Calculations on MgZnC [No. 166] ((2,2) superlattice) with SevenNet-l3i5 (machine-learned potential) yield a shear modulus (Hill average) of 77.62 GPa, a Young's modulus (Hill average) of 192.1 GPa, a Poisson's ratio (Hill average) of 0.238, a longitudinal speed of sound in a polycrystal of 6.971 km/s, a transverse speed of sound in a polycrystal of 4.089 km/s and an elastic Debye temperature of 587.5 K.
With r²SCAN, we obtain for ZrS2 [Fm-3m] a density of 4.216 g/cm³, a mean distance to the nearest neighbour of 2.709 Å, a lattice constant a of 6.255 Å and a mean distance from Zr to its 8 nearest neighbours of 2.709 Å. Experimentally, ZrS2 (P-3m1) has a density of 3.81 g/cm³.
Calculations on TiMnCo4Sn2 [P4/mmm] (1 + 1 superlattice) with PET-OMat-S (machine-learned potential) yield a volume of 13.8 Å³ per atom.
Calculations on FeRuSi4 [No. 123] ((1,1) superlattice) with SCAN yield a volume of 13.2 Å³ per atom.